a-InGaZnO (In:Ga:Zn = 2:1:1), O atom (bonded to 3 In and 1 Ga; 2.53 Å from the defect) at interstitial H (charge -1; as H on metal; nearest metals Ga at 1.6 Å, In at 2.6 Å, Ga at 2.7 Å, Zn at 2.7 Å and Ga at 2.8 Å)
functional: HSE06 on r²SCAN geometries
remark: such values missed their lab check; a learned potential made the glass; usually not the lowest form at this charge
nuclear quadrupole coupling constant C_Q of ¹⁷O: 4.17 MHz